DFT results

B1 barium oxide, Si_O defect, dopant: Si, 12.5% by LDA → total spin magnetic moment of the cell 2 μB, maximum local spin moment 0.458 μB
CaAl2Si2-type BaMg2As2, (11-20) slab, 11.2 Å thick layer by r²SCAN → conduction band minimum below the vacuum level 2.7 eV
Ca2RuH6 (#225) by r²SCAN → calculated smallest valence-to-conduction band gap at the same k-point 2.839 eV
Ti2FeCoSb2 (#160) by PBEsol+DMFT → maximum dynamically screened moment of a d shell in the paramagnetic state 0.929 μB, maximum instantaneous local moment of a d shell 1.851 μB
AlGaSiO5 (Cmc21) by r²SCAN+D4 (remark: doubtful: it includes the strain energy of another functional's geometry) → E_f -2.8 eV per atom
SrSbO2Cl (#11), (010) slab, 6.2 Å thick layer by HSEsol → conduction band minimum below the vacuum level 1.5 eV
magnesium cyanamide (#166), (11-20) slab, 9.8 Å thick layer by HSE → surface formation energy 0.7 J/m2
ruthenium dioxide (#205), C_O defect, 1 of 16 replaced by HSE (remark: doubtful: the cell isn't fully relaxed) → DOS within ~0.4 eV of E_F 0.288 states/eV per atom
TaNbMoWSe8 (#6) by rev-vdW-DF2 → E_f -0.7 eV per atom
TaSn2 (#180), (11-20) slab, 3.6 Å thick layer by GGA-PBEsol → work function 4.2 eV
Ca2RhZn3 (#194), (10-10) slab, 13.8 Å thick layer by HSE (remark: doubtful: it includes the strain energy of another functional's geometry) → surface formation energy 0.7 J/m2
MgLaAgSi2 (I-4m2), neutral Ag-on-La antisite, 25-atom cell by r²SCAN+SOC → DOS within ~0.4 eV of E_F 0.289 states/eV per atom
PbBPO5 (P3121), neutral Li interstitial, 24-atom cell, from the pure elements by GGA-PBEsol → formation energy 0.6 eV
Ti3Mo5 (#12), (010) slab, 11.2 Å thick layer by r²SCAN+D3(BJ)-ATM → work function 4.6 eV
CrGa2AlO6 (#146), V_Ga^× defect (site 1 of 2), 40-atom supercell, elemental reference states by GGA-PBEsol → formation energy 4.1 eV
ZrAuIn (P63mc), W substituting for Zr, 1 in 12 by r²SCAN → substitutional energy 3.8 eV
NbW3Se5Te3 (#8), V_Te^× defect (site 3 of 3), 24-atom host supercell by r²SCAN+rVV10 → DOS within ~0.4 eV of E_F 0.356 states/eV per atom
FeZn2 (#63), (001) slab, 12.6 Å thick layer by HSE → calculated energy band gap 0.0 eV
GaAl4N5 (#71), (001) slab, 7.2 Å thick layer by HSE → surface formation energy 3.5 J/m2
Ca2BiF (P21/c), (100) surface, 8.8 Å film by r²SCAN+D3(BJ)-ATM → valence band maximum below the vacuum level 3.2 eV
TaNi5 (#216), Cu_Ni defect (16-fold site), 1 of 20 replaced by LDA (remark: doubtful: it includes the strain energy of another functional's geometry) → substitutional energy 0.1 eV
Fr4ClBr3 (#221), Te_Br defect, 1 of 12 replaced by HSE (remark: doubtful) → maximum local spin moment 0.810 μB
ZnGa4As4S (#160), (11-20) slab, 7.9 Å thick layer by r²SCAN → conduction band minimum below the vacuum level 3.9 eV
ScBiSb2Se6 (#8) by HSE06+D3 → cell parameter a 19.56 Å, unit cell dimension b 3.977 Å, lattice constant c 7.052 Å, mass density 5.917 g/cm³, average distance from each atom to its closest neighbor 2.723 Å, conventional-cell β 96.43 degrees